DFT results

ordered SnWS₁.₅Se₂.₅ [P3m1]
functional: rev-vdW-DF2
volume: 22.2 Å³/atom

Ti₂Pt₃ [Cmcm]
functional: SOGGA
volume: 15.1 Å³/atom